Relaxed structures from a DFT study of the gas-phase protolysis SiH2I2 + CH3CH(CH3)OH → SiHI2OCH(CH3)2 + H2

They can include metastable forms and fragments. Learned potentials proposed many of the starting structures.

A free molecule (3 C, 8 H, 2 I, 1 O and 1 Si atoms, singlet), relaxed in ωB97X-D3(BJ):
15
pbc="F F F"
C 0.485 -1.109 1.287
H 0.002 -2.085 1.45
H 0.304 -0.478 2.169
H 1.57 -1.267 1.186
C -0.066 -0.448 0.034
H -1.15 -0.272 0.164
C 0.158 -1.261 -1.231
H -0.253 -0.736 -2.106
H -0.336 -2.242 -1.148
H 1.235 -1.422 -1.392
O 0.592 0.828 -0.128
Si -0.181 2.248 -0.11
H 0.812 3.314 -0.306
I -1.844 2.35 -1.862
I -1.328 2.58 1.993
